Calculated properties

PBE+D3 gives 4H-silicon carbide (remark: doubtful: it includes the strain energy of another functional's geometry) an E_f of -0.38 eV atom⁻¹. Experimentally, SiC (P63mc) has a formation enthalpy of -66.6 kJ/mol (4H).
DFT (r2SCAN) predicts that Au2In3Sn (R-3m) (R-3m atomic arrangement with 25% mixed pairs) has an E_f of -0.25 eV atom⁻¹.
PET-OMAD-S+D3(BJ) (machine-learned potential) gives ZrSi5C6 (P31m) an E_f of -0.19 eV atom⁻¹.
DFT (LDA) predicts that NaZnHCl2 (Pmmm) has an E_f of -1.18 eV atom⁻¹.
PET-MAD-S 1.6 (machine-learned potential) gives Cs2Au2Br5I (Fmm2) an E_f of -1.14 eV atom⁻¹.
PBE+U gives KZnFeF6 (Imma) an E_f of -2.76 eV atom⁻¹.
vdW-DF-cx predicts that Ga4AlAs2Sb3 (R3m) (remark: doubtful: it includes the strain energy of another functional's geometry) has an E_f of -0.19 eV atom⁻¹.
DFT-PBE gives V3CN2 (R32) (remark: doubtful: it includes the strain energy of another functional's geometry) an E_f of -0.75 eV atom⁻¹.
MACE-MPA-0 (machine-learned potential) gives HfNb3N4 (P-6m2) an E_f of -1.28 eV atom⁻¹.
r²SCAN+rVV10 predicts that HfMoSe2Te2 (P3m1) has an E_f of -0.71 eV atom⁻¹.
DFT (LDA) predicts that Ge3N2O3 (Cmc21) (remark: doubtful: it includes the strain energy of another functional's geometry) has an E_f of -1.11 eV atom⁻¹.
MACE-MPA-0 (machine-learned potential) gives CsAuC2N2 (R-3) an E_f of -0.18 eV atom⁻¹.
rev-vdW-DF2 predicts that Re2SeTe3 (P3m1) has an E_f of 0.16 eV atom⁻¹.
DFT-PBEsol gives Sn2SSeTe2 (C2/m) (remark: doubtful: it includes the strain energy of another functional's geometry) an E_f of -0.21 eV atom⁻¹.
DFT (LDA) gives Cd6Se5Te (P3m1) an E_f of -0.41 eV atom⁻¹.
MACE-MPA-0 (machine-learned potential) predicts that HfTaN2 (P-6m2) has an E_f of -1.46 eV atom⁻¹.
DFT (r2SCAN) predicts that NbZr2TiO8 (P-4m2) (remark: doubtful: it includes the strain energy of another functional's geometry) has an E_f of -3.33 eV atom⁻¹.
DFT-PBE gives HfSnSi2O8 (I-4m2) an E_f of -2.56 eV atom⁻¹.
DFT-PBE gives TmVSi2 (I41/amd) an E_f of -0.54 eV atom⁻¹.
PET-OMat-S (machine-learned potential) gives Li2GeWSe6 (R3) an E_f of -0.45 eV atom⁻¹.
DFT-PBEsol gives TiMoSe2Te2 (P3m1) (remark: doubtful: it includes the strain energy of another functional's geometry) an E_f of -0.61 eV atom⁻¹.
PET-OMat-S (machine-learned potential) predicts that CoFe (P4/nmm) has an E_f of 0.05 eV atom⁻¹.
vdW-DF-C09 predicts that Au2Ag3In5Sn2 (Cm) (remark: doubtful: it includes the strain energy of another functional's geometry) has an E_f of 0.03 eV atom⁻¹.
PET-MAD-S 1.6 (machine-learned potential) gives Zr3Nb3C2N4 (P4mm) an E_f of -1.40 eV atom⁻¹.
SevenNet-0 (machine-learned potential) gives Pb2SbTaO6 (Amm2) an E_f of -1.74 eV atom⁻¹.
PBE+D3(BJ) predicts that V2WMoS8 (P-6m2) has an E_f of -1.00 eV atom⁻¹.
DFT-PBEsol predicts that PbTiO2Te (Pmm2) has an E_f of -1.53 eV atom⁻¹.
DFT (LDA) gives SnSiO4 (F-43m) an E_f of -2.11 eV atom⁻¹.
DFT (r2SCAN) predicts that rock salt indium monoselenide has an E_f of -0.54 eV atom⁻¹. Measurements on InSe (phase not stated) find a formation enthalpy of -28.2 kcal/mol (298 K, combustion calorimetry).
DFT (LDA) gives Hf4ZrSe10 (P-3m1) (remark: doubtful: it includes the strain energy of another functional's geometry) an E_f of -1.33 eV atom⁻¹.
DFT-PBEsol gives La3ScN (Pm-3m) an E_f of -0.54 eV atom⁻¹.
DFT-PBEsol predicts that MnIrB2P2 (P1) has an E_f of -0.13 eV atom⁻¹.